With PBEsol, we obtain for Zr diffusion along the Σ13 (320)[001] symmetric tilt grain boundary in fcc Cu (remark: the same calculation in r2SCAN missed its lab check) an activation energy for migration of the Zr–vacancy pair on Cu sites along [001] of 1.53 eV, an activation energy for migration of the Zr–vacancy pair on Cu sites along [2-30] of 2.23 eV and a Zr interstitial(cy) migration barrier along [001] of 1.88 eV.